Calculated properties

ErAcO3 (Pnma) / r²SCAN / m_h* along c: 2.2 m_0 / m_h* along a: 3.9 m_0 / m*_h,b: 4.8 m_0
C₁₂H₁₇NO₇ (C2) / r²SCAN+rVV10 / m*_h,b: 36 m_0
RuAsSe (P2₁) / r²SCAN / m_h* (14° from a): 0.61 m_0 / m*_h,b: 1.6 m_0 / hole effective mass at 14° from the c* axis: 4.5 m_0
Sm₃Tb(PO₄)₄ (Cm) / r²SCAN / m*_h,b: 2.6 m_0 / m*_h (∥ [101̄]): 2.8 m_0 / m*_h (∥ [101]): 8.5 m_0
Rb4Zn2SnGe (Amm2) / r²SCAN / m*_h,b: 1.0 m_0 / m_h* along a: 1.1 m_0 / m_h* along c: 3.4 m_0
Sr₂YbAsCl₃ (P4/mmm) / r²SCAN+rVV10 / valence-band hole effective mass within the ab plane: 41 m_0 / m_h* along c: 8.3 m_0
Ba2Pu2O7 (Imma) / r²SCAN / m*_h,b: 6.7 m_0 / m_h* along c: 7.5 m_0 / m_h* along a: 13 m_0
K3Y2PuO6 (C2/m) / r²SCAN / m_h* (3° from a): 49 m_0
Na₂NiSi₄O₁₀ (P1̄) / r²SCAN+U / hole effective mass at 10° from [111]: 16 m_0 / m_h* (20° from a): 25 m_0
La₃NiInS₇ (P6₃) / r²SCAN / valence-band hole effective mass within the ab plane: 3.3 m_0 / m_h* along c: 3.5 m_0
BiCdSe₂Cl (C2/m) / r²SCAN+rVV10 / m*_h,b: 0.41 m_0 / m_h* (2° from a): 0.58 m_0 / hole effective mass at 2° from the c* axis: 3.8 m_0
C10H22O2 (P21/c) / r²SCAN+rVV10 / m*_h,b: 6.2 m_0 / m_h* along a: 9.3 m_0 / m_h* (⊥ ab plane): 13 m_0
SrLaAgTe₃ (P2₁/m) / r²SCAN+rVV10 / m*_h,b: 0.29 m_0 / hole effective mass m_h* at 5° from the (100) normal: 5.1 m_0 / effective mass of holes at 5° to the c-axis: 19 m_0
K₂LiCoF₆ (Immm) / r²SCAN+U / m_h* along a: 11 m_0
ZrO₂ (Pbca) / r²SCAN / m_h* along c: 1.8 m_0 / m*_h,b: 2.0 m_0 / m_h* along a: 2.4 m_0
Rb₂B₂S₅ (Pnma) / r²SCAN+rVV10 / m_h* along c: 2.1 m_0 / m_h* along a: 3.4 m_0 / m*_h,b: 25 m_0
KAuTe3 (C2/c) / r²SCAN+rVV10 / hole effective mass at 3° from [101]: 0.18 m_0 / m*_h,b: 1.1 m_0 / hole effective mass at 12° from [101̄]: 1.4 m_0
Bi2WO6 (Aea2) / r²SCAN / m*_h,b: 2.1 m_0 / m_h* along c: 5.6 m_0 / m_h* along a: 6.1 m_0
CaGe(BO₃)₂ (R3̄) / r²SCAN / valence-band hole effective mass within the ab plane: 3.7 m_0 / m_h* along c: 12 m_0
C₆H₆NNaO₃S (P2₁/c) / r²SCAN+rVV10 / m*_h,b: 2.2 m_0
Ti₂Si₂O₇ (C2/m) / r²SCAN+U / effective mass of holes at 3° to the c-axis: 9.3 m_0 / m*_h,b: 31 m_0
Mg₁₄CrVO₁₆ (Pmmm) / r²SCAN+U / m_h* along c: 0.95 m_0 / m_h* along a: 2.6 m_0
CuNi₂Ge₄O₁₂ (P1̄) / r²SCAN+U / hole effective mass at 2° from [101̄]: 9.7 m_0 / hole effective mass at 29° from [101]: 21 m_0 / effective hole mass at 11 degrees from the direction perpendicular to the a–c plane: 42 m_0
NiP₅O₁₄ (P2₁/c) / r²SCAN+U / m_h* (3° from a): 18 m_0 / m*_h,b: 26 m_0
K₂Ag₄Se₃ (C2/m) / r²SCAN / m*_h,b: 0.13 m_0 / effective mass of holes at 2° to the c-axis: 1.3 m_0 / hole effective mass m_h* at 2° from the (100) normal: 3.5 m_0
CdAlBr₄ (P1̄) / r²SCAN+rVV10 / hole effective mass at 18° from [011̄]: 2.9 m_0 / hole effective mass at 24° from [11̄1̄]: 5.7 m_0 / hole effective mass at 20° from [101]: 9.3 m_0
C₁₄H₁₈O₁₂S₂Zn (P1̄) / r²SCAN+rVV10 / m_h* (12° from a): 2.3 m_0 / effective hole mass at 12 degrees from the direction perpendicular to the a–c plane: 4.1 m_0
C₁₄H₁₅NO₇ (P2₁) / r²SCAN+rVV10 / m*_h,b: 18 m_0 / hole effective mass at 25° from [101]: 24 m_0 / hole effective mass at 18° from [101̄]: 47 m_0
CuInZrSe₃ (P2₁/m) / r²SCAN / hole effective mass at 17° from [101]: 0.34 m_0 / hole effective mass at 13° from [101̄]: 0.45 m_0 / m*_h,b: 0.67 m_0
InNbF6 (R-3m) / r²SCAN / valence-band hole effective mass within the ab plane: 1.9 m_0 / m_h* along c: 3.3 m_0
Na₂NiCl₂F₂ (C2/m) / r²SCAN+U / m*_h,b: 0.55 m_0 / hole effective mass at 7° from [101̄]: 6.1 m_0 / hole effective mass at 28° from the c* axis: 12 m_0
KLiZnCl₄ (P2₁/m) / r²SCAN+rVV10 / m*_h,b: 0.79 m_0 / m_h* (3° from a): 39 m_0